DFT results

## ordered Nb3Al0.5Ga0.5 (Pm-3)
PET-OMat-S (machine-learned potential) results
ΔH_mix relative to Nb3Al (Pm-3n) and Nb3Ga (Pm-3n): -3.024 meV/atom